- La2MnHfO6 (P21/c), (010) surface: r2SCAN+U surface energy 1.17 J/m²
- CdSnAsP (I212121), (001) surface: r2SCAN+rVV10 surface energy 0.76 J/m²
- Cu2SCl (I-42d), (112) surface: DFT-r2SCAN surface energy 0.36 J/m²
- MgAg6Cd (Fm-3m), (331) surface: DFT-r2SCAN surface energy 1.02 J/m²
- MoSi2 (P6222), (11-22) surface: DFT-r2SCAN surface energy 2.30 J/m²
- Bi2AsS2 (C2/m), (20-1) surface: r2SCAN+rVV10 surface energy 0.33 J/m²
- Ca2Rh3In (P63/mmc), (10-10) surface: DFT-r2SCAN surface energy 1.32 J/m²
- Rb6PdGe4Cl24 (C2/m), (100) surface: r2SCAN+rVV10 (remark: perhaps lowered by a distortion) surface energy 0.15 J/m²
- ZnAl6Si2 (C2/m), (310) surface: r2SCAN+rVV10 surface energy 0.96 J/m²
- Nb3Ge (P42/n), (110) surface: DFT-r2SCAN surface energy 1.89 J/m²
- Sc2TiB4O (R-3m), (0001) surface: DFT-r2SCAN surface energy 2.25 J/m²
- Hf5Al3N (P63/mcm), (21-32) surface: DFT-r2SCAN surface energy 2.11 J/m²